Calculated properties

## initially bare Ni(100), after adsorbing 12.5 S per nm², 0.96 nm² cell
r²SCAN+rVV10 results
remark: a rebuilt layer, which a real surface needn't reach; from a provisional projection; this coverage is unstable against its neighbours, or a lower structure was missed
mean ICOHP before the modification step for the back bonds to nickel that remain intact, at a lifted surface nickel atom bonded to 4 of the added sulfur atoms: -1.32 eV
avg. ICOHP, intact back bonds to Ni (modified surface, lifted surface Ni bonded to 4 added S): -0.41 eV

## clean NiAl(110) surface after uptake of 17.3 H atoms/nm², 0.92 nm² cell
r²SCAN+rVV10 results
remark: from a provisional projection
initial mean ICOHP of intact Al–Ni backbonds, surface Al later bonded to 2 added H: -1.42 eV
final-state average ICOHP of the unbroken back bonds to Ni of surface Al atoms having 2 added H neighbors: -1.29 eV